compound, space group, case, theory, remark, result
(101) surface of α-cristobalite SiO₂ with a single-silanol density of 4.9 nm⁻², -, "Si atom (in C4H12NSi; bonded to 2 H and N, and to O of the surface) of the adsorbed product of the step O-H* + SiH2(NEt2)2 → O-SiH2(NEt2)* + HNEt2, at a coverage of 0.61/nm²", r2SCAN on r2SCAN+rVV10 geometries, the product may have lower forms, "Bader charge of Si (ground state) 2.90 e; Bader charge of Si (with the core hole, counting its charge) 2.53 e; adsorbate's gain of Bader electrons with the core hole (which overstates the charge transfer) 0.23"
"bare Si(100), with buckled dimers (p(2×2))", -, "surface Si atom (bonded to 3 Si, and to C of the adsorbate; 0.5 Å below the adsorbate-free surface's top heavy atom) beside intact adsorbed CO, coverage 0.85 per nm²", r2SCAN on r2SCAN+rVV10 geometries, -, "Bader charge of Si (ground state) 0.18 e; Bader charge of Si (with the core hole, counting its charge) -0.38 e"
"bare NiSi (010) substrate (Pnma axes, b < a, c)", -, "surface Si atom (bonded to 4 Ni and Si, and to S of the adsorbate; level with the adsorbate-free surface's top heavy atom) beside intact adsorbed COS, at a coverage of 0.89/nm²", r2SCAN on r2SCAN+rVV10 geometries, "the thin slab distorts; the surface is metastable, as it has a lower form", "Bader charge of Si (ground state) 0.75 e; Bader charge of Si (with the core hole, counting its charge) -0.08 e"
(0001)-oriented β-Si₃N₄ with surface concentrations of 6.0 × 10¹⁴ NH₂/cm² and 6.0 × 10¹⁴ NH/cm², -, "Si atom (in SiH2; bonded to 2 H, and to N of the surface) of the adsorbed product of the step N-SiH3* + H → N-SiH2* + H2 (earlier: SiH3(NiPr2) binds at N-H and loses NiPr2 as HNiPr2), at a coverage of 0.67/nm²", r2SCAN on r2SCAN+rVV10 geometries, the product may have lower forms, Bader charge of Si (ground state) 2.03 e; local spin moment of Si (ground state) 0.25 μB
pristine CoSi₂(111) terminated by a complete Si–Co–Si triple layer, -, "surface Si atom (bonded to 3 Co and Si, and to N of the adsorbate; 1.4 Å below the adsorbate-free surface's top heavy atom) beside adsorbed atomic N, at a coverage of 0.91/nm²", r2SCAN on r2SCAN+rVV10 geometries, a bond of the surface opens, "Bader charge of Si (ground state) 1.07 e; Bader charge of Si (with the core hole, counting its charge) 0.10 e"
4H-SiC, P63mc, "Cl on C's site next to interstitial H, 4H polytype, charge 0, on the C site with 4 Si at 1.88 to 1.90 Å", r²SCAN, -, Bader charge of Si (one atom 3.8 Å from the defect's centre) 1.96 e; Bader charge of C (one atom 4.8 Å from the defect's centre) -2.75 e